Within r2SCAN (VASP, relaxed), the Sb-on-Ge defect in atomic layer 4 (site 1, next to 4 Ge atoms) of the Ge/amorphous Ti0.50Ge0.50 junction, sample 2 is found to have an E_seg relative to the bulk of -0.375 eV, a shift in the Schottky barrier for electrons of -0.600 eV and a dopant-induced volume change of 9.91 Å³.
the Se-on-Si defect in atomic layer 5 (site 1, next to 4 Si atoms) of the Si/amorphous Ti0.50Si0.50 junction, sample 23 was studied in r2SCAN (VASP, relaxed), where its E_seg relative to the bulk equals -0.201 eV, its shift in the Schottky barrier for electrons equals -0.575 eV and its dopant-induced volume change equals 4.88 Å³.
the B-on-Si defect in atomic layer 5 (site 1, next to 4 Si atoms) of the Si/amorphous Ti0.50Si0.50 junction, sample 2 was studied in r2SCAN (VASP, relaxed), where its E_seg relative to the bulk equals -0.602 eV, its shift in the Schottky barrier for electrons equals 0.823 eV and its dopant-induced volume change equals -11.8 Å³.
a substitutional boron impurity at the a-Ti0.50(Si,Ge)0.50-on-Si0.5Ge0.5 contact (sample 13, atomic plane 1, Si site 1, first shell of 2 Ge and 2 Si) was studied in HSE06+SOC, where its E_seg relative to the bulk equals -0.696 eV and its shift in the Schottky barrier for electrons equals 0.0753 eV.